compound  symmetry  functional  result
Sr2Ca2IBr7  Cm  r2SCAN+D3(BJ)  crystallographic density Dx 3.607 g/cc; mean distance to the closest neighbouring atom 2.951 Å; length of lattice vector a 12.85 Å; lattice constant b 8.816 Å; unit cell dimension c 9.946 Å; angle β between the conventional lattice vectors a and c 129.7 °
orthorhombic Sr-Ag-Zn-Al compound SrAgZnAl2  No. 44  BEEF-vdW  formation energy from the elements -0.22 eV atom⁻¹